When an O vacancy near the interface between amorphous SiO2 and monolayer MoS2, SiO2 on top (3.2 Å into the amorphous SiO2 from interface 2, at a site bonded to 2 Si) is calculated with HISS (remark: one site in one model; one charge is only metastable; the same calculation in HSE06 missed its lab check), the trap level Et(+1/0) measured from EV of the MoS2 monolayer is -0.96 eV.

When the reaction Y-O + NH3 → Y-NH2 + H-O of one molecule with one Y-O bond in non-crystalline Y2O3 (at one 2.21 Å bond picked as typical, with the attacked Y bonded to 6 O, and the leaving O to 4 Y at angles of 94°, 106° and 132° to the bond) is calculated with r2SCAN on r2SCAN+rVV10 geometries (remark: not checked against measurements; a learned potential made the glass; other bonds change too; the search is unsure in glasses with a metal; includes a lasting rearrangement of the glass), the E(pre-reaction complex) − E(empty glass) − E(free molecule) is 1.15 eV.

When (Sr, Ge)-codoped w-AlN with Sr on 4.17% and Ge on 4.17% of cation sites (stress-free, one quasi-random Al44Sr2Ge2N48 cell, lowest unconstrained path found for polarization reversal in 48 formula units) is calculated with DFT (LDA) (remark: not checked against measurements), the activation barrier for ferroelectric switching is 88.6 meV per formula unit.

We ran DD-PBE0 on HSE06 geometries on the Bi–C complex (Bi_{Si}–C_{Si}) in Si (charge 0, spin 1/2, about C3v symmetry, nucleus: Si with 4 Si at 2.33 to 2.36 Å, 6.46 Å from the atom with the most spin, mean of 3 alike) and found that its local spin population from Voronoi analysis is 0.016 electrons.

When O-vacancy defect in an a-In-Ta-O film composition of In:Ta = 5:1 (atomic) (mean over 4 sites with 2 In + 1 Ta around the O site, Fermi level at the conduction band minimum, against ½O2) is calculated with DFT-HSE06 (remark: a learned potential made the glass; not checked against measurements; single trapped electrons weren't searched, and may be lower in hybrids; some of its traps are shallow in r2SCAN, and may ionise in a larger cell; at some sites another trap is over 1 eV lower), the E_f (q = 0) is 3.75 eV.

We ran PBEsol on HSE06 geometries on substitutional Ge on the P site (Ge_{P}) in indium phosphide InP (charge 0, spin 1/2, about C1 symmetry, nucleus: In with 3 P at 2.54 to 2.57 Å and 1 Ge at 2.70 Å, 2.7 Å from the atom with the most spin) (remark: sensitive to the k-mesh) and found that its local spin population from Voronoi analysis is 0.069 electrons.

We ran r2SCAN+rVV10 on a free-standing Hf0.5Zr0.5O2 slab (parent phase: polar orthorhombic Pca21, orientation: (111), cation layers: 6) (polar axis c, Hf and Zr in alternate planes, 1×2 cell, with 2 × (OH⁻ added on the positive face and H⁺ added on the negative face), doped with 2 La for Hf and 1 O vacancy per 91 Å² cell, dopants in the outermost cation layer at the polarization's negative face) (remark: this method missed its lab check; includes a lasting rearrangement of the host) and found that its segregation energy E_seg relative to the centre of the film (negative if favourable) is -1.866 eV per La.

We ran PBE0-D3(BJ)//ωB97X-D3(BJ) on the gas-phase dissociative electron attachment e⁻ + Ti(OMe)4(NHMe2) → Ti(OMe)3(NHMe2)⁻ + OCH3 (remark: not checked against measurements; a ground state's spin is unsure) and found that its thermochemical reaction threshold ΔE(0 K) is 4.10 eV.

We ran DFT-r2SCAN on an isolated 3.9 nm thick (100) slab of Pt-Al compound PtAl (space group P2_13) (32 atomic layers, both faces Al/Pt-terminated and cut 0.92 Å above the next Al/Pt layer, 300 K, current along the more conductive in-plane <100> axis, by projection on atomic spheres) and found that its ballistic conductance projected onto layer 13 from the top (Al + Pt), normalized to the total is 2.3 %, its ballistic conductance projected onto layer 14 from the top (Al + Pt), normalized to the total is 2.6 %, its ballistic conductance projected onto layer 15 from the top (Al + Pt), normalized to the total is 2.5 %, its ballistic conductance projected onto layer 16 from the top (Al + Pt), normalized to the total is 2.7 %, its ballistic conductance projected onto layer 17 from the top (Al + Pt), normalized to the total is 2.5 % and its ballistic conductance projected onto layer 18 from the top (Al + Pt), normalized to the total is 2.7 %.

We ran HSE06 on r2SCAN geometries on an O atom (bonded to 3 In; 3.60 Å from the defect) at an O vacancy (charge 0; the missing O was bonded to 2 In and 2 Zn; nearest metals In at 1.8 Å, In at 1.9 Å, Zn at 2.0 Å, Zn at 2.6 Å and Ga at 3.7 Å) in amorphous In-Ga-Zn oxide (In:Ga:Zn = 5:1:6) (remark: such values missed their lab check; a learned potential made the glass) and found that its ¹⁷O quadrupolar coupling constant C_Q is 4.57 MHz.

When zinc blende ZnO co-doped with 16.7% Na and 16.7% Ga on the cation sites (stress-free, one quasi-random Zn32Na8Ga8O48 cell) is calculated with r2SCAN+rVV10, the ECN of Zn is 3.8, the mean bond distance of Zn to its bonded neighbours is 1.962 Å, the ECN of Ga is 3.9, the mean bond distance of Ga to its bonded neighbours is 1.864 Å, the ECN of Na is 4.0 and the mean bond distance of Na to its bonded neighbours is 2.186 Å.

We ran HSE06 on r2SCAN geometries on an O atom (bonded to 4 Zn; 3.35 Å from the defect) at an O vacancy holding one H (charge -1; as H on metal; the missing O was bonded to 1 In, 1 Ga and 2 Zn; nearest metals Zn at 1.5 Å, Ga at 1.7 Å, Zn at 2.0 Å, In at 2.6 Å and Ga at 3.5 Å) in amorphous InGaZnO_x (In/Ga/Zn molar ratio 1/3/6) (remark: such values missed their lab check; a learned potential made the glass; metals trap two of the electrons, and in HSE06 such forms are almost never as stable as charge +1) and found that its ¹⁷O quadrupolar coupling constant C_Q is 1.57 MHz.